DFT results

1. silicon dangling bond with two Si neighbors and one O neighbor, near the interface between Si(001) and Al2O3, 0.6 Å into the Si from interface 1, the upper (001) face of Si against Al2O3, total charge 0, reaction: Si• + HF → Si-F + H: RPBE (remark: one path at one site in one model; not checked against measurements) reaction energy at infinite separation of reactants and products 0.56 eV
2. a Ge dangling bond (backed by two O and one Ge) near the interface of GeO2 on Ge(001) (model 2), 1.1 Å into the amorphous GeO2 from interface 1, total charge 0, reaction: Ge• + HCl → Ge-Cl + H: HISS (remark: one path at one site in one model; may include a change elsewhere in the stack; not checked against measurements) reaction energy at infinite separation of reactants and products 1.09 eV
3. Si dangling bond (Si_2O≡Si•) near the interface of the HfO2/SiO2 stack with Si(001) (model 2), 0.5 Å into the Si from interface 4, the lower (001) face of Si against SiO2, total charge 0, reaction: Si• + H2 → Si-H + H: r2SCAN+rVV10 (remark: one path at one site in one model; the same calculation in HSE06 missed its lab check) reaction energy at infinite separation of reactants and products 0.99 eV
4. Ga dangling-bond centre with two As and one O neighbours near the interface of Al2O3 and cation-terminated In0.5Ga0.5As(001), 0.5 Å into the In0.5Ga0.5As from interface 1, the upper cation-terminated (001) face of In0.5Ga0.5As against Al2O3, total charge 0, reaction: Ga-H + HCl → Ga-Cl + H2: HISS (remark: one path at one site in one model; an end point may not be fully relaxed; not checked against measurements) reaction energy at infinite separation of reactants and products -0.85 eV
5. C_3≡Si• defect near the interface of SiO2 on the polar faces of 4H-SiC, 0.8 Å into the 4H-SiC from interface 1, the Si face, (0001), of 4H-SiC against SiO2, total charge 0, reaction: Si• + HCl → Si-Cl + H: RPBE (remark: one path at one site in one model; not checked against measurements) reaction energy at infinite separation of reactants and products 2.36 eV